- Cu₂Li₂O₆Te in #12, neutral Cu monovacancy, cell size N_atoms = 33: RS-DDH (remark: doubtful) computed largest spacing between adjacent energy levels near the Fermi level 0.993 eV
- Ge₂MoTi₂ (100) surface in #127, d_slab = 13.2 Å: HSE12 computed energy band gap 0.00 eV
- Ge₃La in #166: PBEsol+D3(BJ) density of electronic states g(E) within roughly 0.4 eV on either side of the Fermi level 0.403 states/eV per atom
- TiNi2Sn in Fm-3m, (110) surface, 6.4 Å film: PBEsol surface energy γ 1.70 J/m2
- CaCoF₄ in #88: HISS magnetic moment per atom 0.50 Bohr magnetons per atom
- Li2NbVSe4 in P-6m2, Na substituting for Li, 1 in 8: r²SCAN+rVV10 substitution energy E_sub 0.44 eV
- InN₃ScY (010) surface in #59, d_slab = 11.8 Å: r²SCAN CBM depth below vacuum 2.37 eV
- AgIn₂Sc₃ in #164: r²SCAN+rVV10 density of electronic states g(E) within roughly 0.4 eV on either side of the Fermi level 0.733 states/eV per atom